First-principles data

* orthorhombic ordered SrAg2Te1.5S0.5 (Amm2): GGA-PBEsol (remark: doubtful: it relaxed to a cell whose proportions differ from the given one's by over 8%) hole mass (harmonic mean over directions) 0.473 m_e, highest zone-centre vibration of the computed cell 192.4 cm⁻¹, energy of mixing from SrAg2Te2 and SrAg2S2 in the I4/mmm structure 22.68 meV/atom
* tetragonal LiO2Cl (P4_2/ncm), 2D sheet, 2 layers thick: r2SCAN+D3(BJ) hole mass (harmonic mean over directions) 3.218 m_e